DFT results

With r²SCAN+rVV10, we obtain for Bi$_{2}$SSc$_{2}$Sr$_{2}$ (I4/mmm) a formation energy of -1.29 eV/atom.

Calculations on BiMgO$_{6}$Pu (P-31c) with r2SCAN yield an electron effective mass of 2.20 m_e.

With r2SCAN, we obtain for Ni$_{3}$TiZn$_{2}$ (P4/mmm) a mean Bader charge (Ti) of 1.25 e, a mean Bader charge (Ni) of -0.56 e and a mean Bader charge (Zn) of 0.21 e.

Calculations on AlPd$_{5}$Y (P4/mmm) with r2SCAN yield an interband ε2 (0.5 eV) of 14, an interband ε2 (0.75 eV) of 31, an interband ε2 (1 eV) of 24, an interband ε2 (1.25 eV) of 12, an interband ε2 (1.5 eV) of 11 and an interband ε2 (2 eV) of 22.